Calculated properties

Within rMS-RPBEl, the (100) surface of CeCo₂Ge₂ (space group #139) (t_film = 4.0 Å) is found to have a net moment of 0.0 μB/atom.
Within PBEsol, SrV₃O₈ (space group #12) is found to have a net moment of 0.1 μB/atom.
A freestanding sheet of UNI (space group #129) (2 monolayers) was studied in rVV10, where its net moment equals 0.7 μB/atom.
Within HSE06, the (110) surface of Ni₄Zn (space group #87) (t_film = 7.8 Å) (remark: doubtful: the cells may be in different spin or electronic states, so their differences needn't come from the stated change) is found to have a net moment of 0.6 μB/atom.
MnRe₅Cd₂Ge₄ (space group #65) was studied in optB86b-vdW (remark: not the ground state), where its net moment equals 0.3 μB/atom.
Within r2SCAN, the (100) surface of BaMnRuP₂ (space group #119) (t_film = 5.8 Å) is found to have a net moment of 0.6 μB/atom.
The (11-20) surface of Co3AgCu2 (space group P3m1) (6.4 Å film) was studied in optB88-vdW, where its net moment equals 0.9 μB/atom.
Within r2SCAN, the (100) surface of Fe₂Co₃Ni₂ (space group #12) (t_film = 11.5 Å) is found to have a net moment of 1.8 μB/atom.
Within PBEsol, La₂Co₇PtSi₂ (space group #12) is found to have a net moment of 0.4 μB/atom.
The (101̄1) surface of Fe₃AlGe (space group #166) (t_film = 16.8 Å) was studied in r2SCAN, where its net moment equals 1.4 μB/atom.
Within HSE06, MgCrO₃ (space group #148) is found to have a net moment of 0.4 μB/atom.
Within PBEsol, Mn2CoBi3S6 (space group C2/m) is found to have a net moment of 0.3 μB/atom.
Within HSE06, matlockite-type GdOCl is found to have a net moment of 2.3 μB/atom.
Within r2SCAN, the (11-20) surface of Co2Pd3Ni (space group P3m1) (5.3 Å film) is found to have a net moment of 0.9 μB/atom.
Within PBEsol, the (100) surface of TiFePt2 (space group I4/mmm) (5.8 Å film) (remark: doubtful) is found to have a net moment of 0.5 μB/atom.
Within r2SCAN, a slab cut parallel to the (001) plane of CeSbTe (roughly 9 angstroms thick) is found to have a net moment of 0.3 μB/atom.